Simulation summary

Formula & System & Method & Remark & Energy of the heaped or upright form less the flat-lying form [eV] \\
\hline
3-atom Au cluster on bare Ti-terminated TiN(111) & no chemical reaction with the support & r2SCAN+rVV10 & this method missed its lab check; the program warned about an electronic state; the slab's magnetism may be an artefact & 1.89 \\
5-atom niobium cluster on the (111) surface of copper & no chemical reaction with the support & PBEsol & the same calculation in r2SCAN+rVV10 missed its lab check & 0.47 \\
a 6-atom Mo cluster on bare Si(100), with buckled dimers (p(2×2)) & unreacted with the surface & HSE06+D3(BJ)//r2SCAN+rVV10 & the same calculation in r2SCAN+rVV10 missed its lab check; an atom lies within the surface; may include a change of the surface itself; rests on an intact structure that is metastable against reacting with the surface; the program warned about an electronic state; the flat form isn't level & -0.10 \\
4-atom Al cluster on α-cristobalite SiO2(101) at 4.9 F nm⁻² & no chemical reaction with the support & rev-vdW-DF2 & the same calculation in r2SCAN+rVV10 missed its lab check; rests on an intact structure that is metastable against reacting with the surface & 0.03 \\
a 5-atom Cu cluster on a free monolayer of MoS2, with one top S in 16 missing & unreacted with the surface & rev-vdW-DF2 & the same calculation in r2SCAN+rVV10 missed its lab check; the flat form isn't level & -0.64 \\
Ir_4/h-BN monolayer & no chemical reaction with the support & HSE06+D3(BJ)//r2SCAN+rVV10 & the same calculation in r2SCAN+rVV10 missed its lab check; the flat form may be barely stable, or a saddle; the flat form isn't level & -0.91 \\
supported Sb_6 cluster on bare m-HfO2(-111) & no chemical reaction with the support & rev-vdW-DF2 & the same calculation in r2SCAN+rVV10 missed its lab check; a larger cell may hold a lower, longer shape; the flat form isn't level & -1.04 \\
a 5-atom Ti cluster on Mo(110) & unreacted with the surface & PBEsol & the same calculation in r2SCAN+rVV10 missed its lab check & 1.72 \\